First-principles data

Compound & System & Method & Remark & Thermodynamic transition level ε(+2/+1) relative to the valence band maximum of amorphous InGaZnO$_{4}$ [eV] & Thermodynamic transition level ε(+2/0) relative to the valence band maximum of amorphous InGaZnO$_{4}$ [eV] \\
\hline
O vacancy near the amorphous SiO$_{2}$/amorphous InGaZnO$_{4}$ interface & within a-SiO$_{2}$, 4.3 Å beyond interface 2, first shell of 2 Si & r²SCAN & one site in one model; one charge is only metastable; includes a wider rearrangement of the stack; not converged with the cell's size; the same calculation in HSE06 missed its lab check & 3.66 & 2.10 \\